First-principles data

| Crystal | Symmetry | Case | Theory | Computed electronic band gap [eV] |
|---|---|---|---|---|
| Au$_{3}$SnBi$_{3}$(0001) | R-3, no. 148 | t$_{film}$ = 11.3 Å | HSE06 | 0.00 |